Simulation summary

- gas-phase reaction GeH3(NEtMe) → GeH4 + MeN=CHMe: CCSD(T)//PBE0-D3(BJ) (remark: not checked against measurements) reaction enthalpy at 298 K 67.1 kJ/mol
- gas-phase reaction CrO2Cl2 + HF → CrO2FCl + HCl: ωB97M(2)//PBE0-D3(BJ) (remark: not checked against measurements; the barrier from the reactants' complex may be much higher) activation enthalpy at 298 K (one step, from separated reactants) 60.2 kJ/mol
- an isolated pair of neutral Pd and Re atoms, lowest electronic state found, relative to the separate atoms: scalar-relativistic MP2 (remark: not checked against measurements) interaction energy (0.4 Å apart) 7765.4 eV, interaction energy (1 Å apart) 245.0 eV
- formation of dissolved [Zn(C4H4O6)(H2O)5] from [Zn(H2O)6]²⁺ and C4H4O6²⁻ in water with release of H2O, ligand, in any protonation state: L-tartrate: PBE0-D3(BJ)/SMD//B3LYP-D4 with no outer waters (remark: the same calculation in ωB97M-V/SMD missed its lab check; the method's mean absolute error on like measurements is 8.8 log units) log10 of the binding constant at 25 °C 8.8
- the gas-phase ligand exchange SiH2I2 + Al(C2H5)3 → SiHI2CH2CH3 + AlH(C2H5)2: r2SCAN-D4//ωB97X-D3(BJ) (remark: not checked against measurements) activation enthalpy at 298 K (from separated reactants, singlet path) 42.7 kJ/mol
- Ru(0001) (clean surface), O atom (bonded to S, and to Ru of the surface; one of 2 alike) of intact adsorbed SO2, coverage 0.99 per nm²: PBEsol ΔSCF on r2SCAN+rVV10 geometries (remark: not checked against measurements) core-level O 1s binding-energy shift (relative to O bonded to S in gaseous SO2, after adding the adsorbate-free surface's work function) -4.34 eV
- free-standing (101) slab of polar orthorhombic (Pca21) HfO2 with 8 cation layers, polar axis c, with 1 × (O replaced by NH) on each face per 36 Å² cell: r2SCAN+rVV10 (remark: not checked against measurements; it may have no barrier to the lower form; only metastable) mean bond length in cation layer 1 (counted from the polarization's positive face) 2.068 Å, mean bond length in cation layer 2 (counted from the polarization's positive face) 2.129 Å, mean bond length in cation layer 3 (counted from the polarization's positive face) 2.124 Å, mean bond length in cation layer 4 (counted from the polarization's positive face) 2.120 Å, mean bond length in cation layer 5 (counted from the polarization's positive face) 2.121 Å, mean bond length in cation layer 6 (counted from the polarization's positive face) 2.128 Å
- the reaction SiCl2CH3* → SiClCH3* + Cl* on Si-terminated C54-TiSi2(111): rev-vdW-DF2 Si-Cl distance in the transition state (breaking bond) 2.92 Å, magnitude of the transition state's imaginary frequency (rigid slab) 28 cm-1, net Bader charge on the adsorbate in the transition state -0.73 e, zero-point correction to the forward barrier -0.02 eV